According to optB86b-vdW, In2Se3 [#36] has a total magnetic moment per atom of 0.00 μB per atom.

According to r²SCAN, KAsTeS [#9] has an electronic part of the relative permittivity at the r²SCAN level of 7.43.

According to r²SCAN, BiAuS2 [C2/c] has a formation energy of -0.25 eV atom⁻¹.

At the r²SCAN+U level, Cu2BaO4 [#69] shows a mean atomic volume of 15.7 A^3/atom.

According to r²SCAN, from the Fermi surface, ordered Hf0.5Zr0.5N [#194] has an average plasma frequency of 1.77 eV.

At the r²SCAN level, Nb19Ge5 [#147] shows a mean atomic volume of 17.2 A^3/atom.

According to r²SCAN, HfCa3As2F4 [#164] has a total magnetic moment per atom of 0.00 μB per atom.

At the r²SCAN+U level, FeSmCaO4 [#39] (remark: 4f moments left out) shows a largest atomic magnetic moment of 3.87 Bohr magnetons, a magnetization of 0.00 T and an energetic preference for ferromagnetism over the lowest-lying alternative ordering of -215 meV per magnetic atom.

At the HSE06 level, CuBe30BSe32 [P-42m] shows a density ρ of 4.37 g cm⁻³ and an energy relative to the most stable decomposition products of 5 meV per atom.

At the r²SCAN level, the Fe3RbTe3 (001) surface [#11] shows an E_vac − E_F of 3.50 eV.

According to DD-r²SCANH with spin-orbit coupling, TaAgCs2Te4 [#5] has an offset of the lowest direct gap above the band gap computed with DD-r²SCANH of 0.17 eV.

According to r²SCAN, CdCaO2 [#227] has a total magnetic moment per atom of 0.00 μB per atom.